First-principles data

monoclinic ordered Sn0.4Ge0.6Se0.4Te0.4S0.2 [Cm, No. 8] / revTPSS (remark: doubtful: it includes the strain energy of another functional's geometry) / energy of mixing from Sn2Ge3Se2Te3 and Sn2Ge3Se2S3 in the Cm structure: 7.319 meV/atom